Task: estimate the r2SCAN+rVV10 result for the (210) surface plane of B1 PbSe (top layer half a layer of PbSe, then PbSe).
Answer: direction-averaged surface stress (tensile positive) 0.2 N/m